## Br$_{2}$O$_{2}$Pb$_{4}$S [C2/m, monoclinic], freestanding sheet, 2 monolayers
hybrid DFT (HSE06) results
CBM depth below vacuum: 3.38 eV

## ThCr2Si2-type As$_{2}$BaRu$_{2}$, (101) slab, d$_{slab}$ = 3.9 Å
DFT (r2SCAN) results
CBM depth below vacuum: 4.13 eV

## CdPb$_{4}$Te$_{5}$, (100)-oriented slab, approximately 8 Å thick, {322} in cubic notation, with selenium replacing the outermost tellurium
DFT (r2SCAN) results
CBM depth below vacuum: 3.98 eV

## tetragonal CaO$_{4}$W, (101) slab, d$_{slab}$ = 4.7 Å
WC results
CBM depth below vacuum: 2.45 eV

## BrF$_{6}$K [R$\bar{3}$m, rhombohedral], (11$\bar{2}$0) slab, d$_{slab}$ = 3.8 Å
DFT-PBEsol results
CBM depth below vacuum: 4.46 eV

## Cd$_{2}$MgSe$_{2}$Te [P3m1, trigonal], (11$\bar{2}$0) slab, d$_{slab}$ = 8.7 Å
hybrid DFT (HSE06) results
CBM depth below vacuum: 3.69 eV

## Hf$_{2}$PtSe$_{3}$Te$_{3}$ [Cm, monoclinic], freestanding sheet, 1-layer slab
DFT (LDA) results
remark: doubtful: the cells may differ in a second way, such as a distortion that only some of them made, so their differences needn't come from the stated change
CBM depth below vacuum: 4.72 eV

## ordered In$_{0.5}$Al$_{0.5}$Te [R3m, rhombohedral], (11$\bar{2}$0) slab, d$_{slab}$ = 4.1 Å
BEEF-vdW results
CBM depth below vacuum: 4.70 eV

## AuI [C2/m, monoclinic], freestanding sheet, 1-layer slab
HSE06+D3(BJ) results
CBM depth below vacuum: 2.90 eV

## CaFNSr [R3m, rhombohedral], (11$\bar{2}$0) slab, d$_{slab}$ = 9.0 Å
r2SCAN-L results
CBM depth below vacuum: 1.80 eV

## MgTe$_{2}$ [Pnnm, orthorhombic], (010) slab, d$_{slab}$ = 10.6 Å
hybrid DFT (HSE06) results
CBM depth below vacuum: 3.77 eV

## Ba$_{2}$BiLi$_{2}$Sb [P$\bar{6}$m2, hexagonal], (11$\bar{2}$0) slab, d$_{slab}$ = 7.4 Å
DFT (LDA) results
CBM depth below vacuum: 3.42 eV